- rutile TiO2 (space group P42/mnm), -3% biaxial strain in the (001) plane, other dimensions held: PET-OMat-S (machine-learned potential) lowest ω_opt(Γ) (< 0 if imaginary) 57.99 cm-1
- ordered MgSn0.5Si0.5O3 (space group Cm): SevenNet-l3i5 (machine-learned potential) lowest ω_opt(Γ) (< 0 if imaginary) 63.72 cm-1
- 2H-ZnSe: PET-MAD-S 1.6 (machine-learned potential) lowest ω_opt(Γ) (< 0 if imaginary) 54.59 cm-1
- wurtzite BeO, +2.4% biaxial strain in the (10-10) plane, other dimensions held: DFT-PBEsol lowest ω_opt(Γ) (< 0 if imaginary) 316.2 cm-1
- S2 W1 (space group P63/mmc): GFN1-xTB (tight binding) lowest ω_opt(Γ) (< 0 if imaginary) 23.64 cm-1
- Al5InAs6 (space group P31m): DFT-PBEsol lowest ω_opt(Γ) (< 0 if imaginary) 58.93 cm-1, average high-frequency dielectric constant 10.09, zero-frequency electronic refractive index (directional average) 3.176
- ordered AlAs0.5P0.5 (space group R3m): DFT-PBEsol lowest ω_opt(Γ) (< 0 if imaginary) 85.50 cm-1
- C4 Ta2 Ti1 V1 (space group P2/m): MACE-MPA-0 (machine-learned potential) lowest ω_opt(Γ) (< 0 if imaginary) 104.5 cm-1